A neutral Te vacancy in Sc2BiTe (R3m) (28-atom cell) was studied in r2SCAN, where its density of electronic states g(E) within roughly 0.4 eV on either side of the Fermi level equals 0.681 states/eV per atom.
Zr5Al3 (Fmmm, orthorhombic) was studied in r2SCAN, where its density of electronic states g(E) within roughly 0.4 eV on either side of the Fermi level equals 0.875 states/eV per atom.
Within HSE06, Ca substituting for Y in YZn6Ga2 (P4/mmm) (1 in 4) is found to have a density of electronic states g(E) within roughly 0.4 eV on either side of the Fermi level of 0.205 states/eV per atom.
Sr2Pd4GeAs3 (P-4m2, tetragonal) was studied in LDA, where its density of electronic states g(E) within roughly 0.4 eV on either side of the Fermi level equals 0.529 states/eV per atom.
Within PBEsol, a neutral H interstitial in Ca2Rh3Ni (R-3m) (24-atom cell) is found to have a density of electronic states g(E) within roughly 0.4 eV on either side of the Fermi level of 0.866 states/eV per atom.
Within HISS, TaWSe4 (Pmma) is found to have a density of electronic states g(E) within roughly 0.4 eV on either side of the Fermi level of 0.306 states/eV per atom.
Pd5PtAl2 (I4/mmm) was studied in WC, where its density of electronic states g(E) within roughly 0.4 eV on either side of the Fermi level equals 0.716 states/eV per atom.
Within rVV10, a neutral S monovacancy (next to 2 Mo and 1 W) in WTiMo2S8 (Pmm2, orthorhombic) (supercell of 24 atoms) is found to have a density of electronic states g(E) within roughly 0.4 eV on either side of the Fermi level of 0.415 states/eV per atom.
Within PBEsol, Ca2IrPt3Si4 (P-4m2, tetragonal) is found to have a density of electronic states g(E) within roughly 0.4 eV on either side of the Fermi level of 0.355 states/eV per atom.
BaSrPt2Al12 (I4/mmm, tetragonal) was studied in LDA, where its density of electronic states g(E) within roughly 0.4 eV on either side of the Fermi level equals 0.285 states/eV per atom.
Within PBEsol, a neutral Y antisite on the Ag site in SrY2Ag2Al7 (C2/m, monoclinic) (supercell of 36 atoms) is found to have a density of electronic states g(E) within roughly 0.4 eV on either side of the Fermi level of 0.429 states/eV per atom.
Ca substituting for La in LaPd5P (P4/mmm) (1 in 4) was studied in r²SCAN+SOC, where its density of electronic states g(E) within roughly 0.4 eV on either side of the Fermi level equals 0.328 states/eV per atom.
Si replacing In (14-fold site) in Ca4MgIn3 (R-3m, rhombohedral) (1/12 substitution) was studied in r2SCAN, where its density of electronic states g(E) within roughly 0.4 eV on either side of the Fermi level equals 0.436 states/eV per atom.
In replacing Mn in MnCo2Ge (Fm-3m, cubic) (1/8 substitution) was studied in r2SCAN, where its density of electronic states g(E) within roughly 0.4 eV on either side of the Fermi level equals 0.414 states/eV per atom, its spin polarization around the Fermi energy equals 41.19 %, its net spin magnetic moment per cell equals 36.41 Bohr magnetons and its largest single-site spin moment (m_max) equals 3.333 Bohr magnetons.
Within r2SCAN, Pb replacing Cr (4-fold site) in Cr23C6 (Fm-3m, cubic) (1/23 substitution) is found to have a density of electronic states g(E) within roughly 0.4 eV on either side of the Fermi level of 0.837 states/eV per atom.
infinite-layer SrCuO2 was studied in HSE06, where its density of electronic states g(E) within roughly 0.4 eV on either side of the Fermi level equals 0.141 states/eV per atom.